DFT results

crystal & space group & case & method & remark & result \\
\hline
2H-AlN & - & aluminum-site silver, charge state +1, total spin 3/2, approximate point group C3v & r²SCAN on HSE06 geometries & - & net unpaired spin on all silver atoms combined 0.58 electrons; net unpaired spin on all aluminum atoms combined 0.04 electrons; net unpaired spin on all nitrogen atoms combined 2.37 electrons \\
alpha-GaN & - & silver interstitial, +2 charge state, S = 1/2, symmetry close to Cs & DD-PBE0 on HSE06 geometries & - & net unpaired spin on all silver atoms combined 0.12 electrons; net unpaired spin on all gallium atoms combined -0.01 electrons; net unpaired spin on all nitrogen atoms combined 0.89 electrons \\
zinc blende Si0.5Ge0.5 & - & silicon-site silver, ordered alloy, charge state -1, S = 1, approximate C3v symmetry & DD-PBE0 on HSE06 geometries & the ground state is unsure & net unpaired spin on all silver atoms combined 0.27 electrons; net unpaired spin on all germanium atoms combined 1.15 electrons; net unpaired spin on all silicon atoms combined 0.57 electrons \\
wurtzite ZnO & P63mc & Ag on Zn's site next to N on O's site, charge +3, spin 1/2, about Cs symmetry & PBEsol on HSE06 geometries & - & net unpaired spin on all silver atoms combined 0.00 electrons; net unpaired spin on all nitrogen atoms combined 0.68 electrons; net unpaired spin on all oxygen atoms combined 0.29 electrons; net unpaired spin on all zinc atoms combined 0.03 electrons \\